First-principles data

## ZrSn<sub>2</sub>S<sub>2</sub>Se<sub>4</sub> (space group P-3m1)
r2SCAN+rVV10 results
ΔE<sub>f</sub>: -0.9 eV/atom

## Sr<sub>2</sub>YAlAg<sub>2</sub>Se<sub>6</sub> (space group Cm)
r²SCAN results
lowest optical phonon frequency at Γ (imaginary shown as negative): 20.17 cm⁻¹